First-principles data

compound; case; functional; remark; transition level above valence band of amorphous InGaZnO4 (+3/+2) [eV]
C on O's site near the interface of amorphous SiO2 on amorphous InGaZnO4 (model 2); 6.6 Å into the amorphous InGaZnO4 from interface 1; DFT-r2SCAN; "one site in one model; a metastable level in HSE06; the glass itself may hold the carrier; includes a wider rearrangement of the stack; an unsure charge correction; the same calculation in HSE06 missed its lab check"; 0.86
Cu on Ga's site with added H near the interface of amorphous Al2O3 on amorphous InGaZnO4; 1.9 Å into the amorphous InGaZnO4 from interface 1; DFT-r2SCAN; "one site in one model; a metastable level in HSE06; the glass itself may hold the carrier; includes a wider rearrangement of the stack; its depth differs with its charge; the same calculation in HSE06 missed its lab check"; 0.61